Simulation summary

adsorbate-free α-MoO3(010), ligand transfer O* + BBr3 → O-BBr2* + Br*, which hands Br to a top Mo atom (originally bonded to 6 O), simulation cell with a 1.29 nm² cross-section parallel to the surface by RPBE//r²SCAN+rVV10 (remark: not checked against measurements; a higher saddle may lie on the way; the saddle covers only a later part of the step; the slab may be too thin) → apparent activation barrier relative to the separated reactants 1.47 eV